{"compound": "NiMg₃O₄", "space_group": "Pm-3m", "system": "(100) facet", "method": "r²SCAN", "surface energy σ [J m⁻²]": 1.12}
{"compound": "Ti₅Pb₅O₁₄", "space_group": "P1", "system": "(10-2) facet", "method": "PBEsol", "remark": "perhaps lowered by a distortion", "surface energy σ [J m⁻²]": 0.81}
{"compound": "calcium tetraboride (CaB₄)", "space_group": "P4/mbm", "system": "(211) facet", "method": "r2SCAN+rVV10", "surface energy σ [J m⁻²]": 2.20}
{"compound": "Ta₂SiC", "space_group": "P6₃/mmc", "system": "(20-21) facet", "method": "r²SCAN", "surface energy σ [J m⁻²]": 2.25}
{"compound": "ScCuBa₂O₄", "space_group": "P4/mmm", "system": "(101) facet, another cut", "method": "r2SCAN+U+rVV10", "surface energy σ [J m⁻²]": 1.12}
{"compound": "IrCr₃N", "space_group": "Pm-3m", "system": "(110) facet", "method": "r²SCAN", "surface energy σ [J m⁻²]": 2.51}
{"compound": "tetragonal elemental tantalum", "space_group": "P4₂/mnm", "system": "(221) facet", "method": "PBEsol", "surface energy σ [J m⁻²]": 2.92, "measured": "Ta (bcc, Im-3m): mean surface energy = 2.9 J/m² (best value, extrapolated to 0 K)"}
{"compound": "ZnPt₇S₈O₃₂", "space_group": "P-1", "system": "(102) facet", "method": "r²SCAN", "remark": "may be polar", "surface energy σ [J m⁻²]": 0.70}
{"compound": "SnPd₂BaSb", "space_group": "P2₁/m", "system": "(102) facet", "method": "r²SCAN", "surface energy σ [J m⁻²]": 0.77}
{"compound": "Ni25Si9", "space_group": "P-3", "system": "(20-21) surface, no spin", "method": "r²SCAN", "surface energy σ [J m⁻²]": 2.32}
{"compound": "Re₂YSiC", "space_group": "Cmcm", "system": "(001) facet", "method": "r2SCAN+rVV10", "surface energy σ [J m⁻²]": 2.56}
{"compound": "thallium bismuth diselenide (TlBiSe₂)", "space_group": "R-3m", "system": "(10-14) facet", "method": "r2SCAN+rVV10", "surface energy σ [J m⁻²]": 0.38}